Computed values

crystal & space group & theory & volume [Å³ per atom] \\
\hline
AgNi2Zr2 & P4/mbm, #127 & optPBE-vdW & 16.9 \\
Ti3MoGe8 & Pm & PET-OMAD-S (machine-learned potential) & 16.1 \\
Ga3Al3AgSr & P4mm, #99 & GGA-PBEsol & 20.0 \\
Sn6Cu3Co & P3m1, #156 & MACE-MPA-0 (machine-learned potential) & 20.6 \\
GaFeHf4 & P4/mcc, #124 & GGA-PBEsol & 18.5 \\
TiSiO4 & I41md, #109 & rigid-ion Morse (force field) & 9.4 \\
Zn2MgSe3 & I-4m2, #119 & PET-OMat-S (machine-learned potential) & 24.7 \\
Ga4InBP6 & Cm, #8 & MACE-MPA-0 (machine-learned potential) & 20.3 \\
GaAl3As2PBi & Cm, #8 & r²SCAN & 24.3 \\
Ni4PtPdB2 & Amm2, #38 & r²SCAN+rVV10 & 10.2 \\
RhIrV3 & Cmmm, #65 & GGA-PBEsol & 13.3 \\
SnV & P6/mmm, #191 & r²SCAN & 19.7 \\
W6Ta & I4/mmm, #139 & r²SCAN+SOC & 16.2 \\
Ta3Te2 & I4/mmm & r²SCAN+D3(BJ) & 22.2 \\
HBiSe2O6 & Cc, #9 & r²SCAN+D3(BJ) & 14.6 \\
ScSH & P-6m2, #187 & r²SCAN & 12.5 \\